[MACE-MPA-0 (machine-learned potential)] CsKNa2Te2 [P4mm]: volume = 38.3 A^3/atom